* NiCoF$_{4}$ (Cmmm, No. 65): DFT (PBEsol) largest spin moment on one atom 2.604 μB
* WSiC2 (P63mc), -3% biaxial strain in the (11-20) plane: DFT (PBEsol) lattice constant a 3.034 Å, lattice constant c 10.89 Å, density 8.797 g/cm³, mean distance to the nearest neighbour 1.896 Å, shortest distance from Si to its first shell of neighbours 1.840 Å, longest distance from Si to its first shell of neighbours 1.896 Å
* PbSnHfRuO6 (F-43m): DFT (PBEsol) (remark: doubtful) density of states within about 0.2 eV of the Fermi level 0.317 states/eV per atom, largest spin moment on one atom 1.345 μB
* In$_{3}$B$_{5}$N$_{8}$ (Pmm2, No. 25): vdW-DF-cx (remark: doubtful: it includes the strain energy of another functional's geometry) formation energy -0.3 eV/atom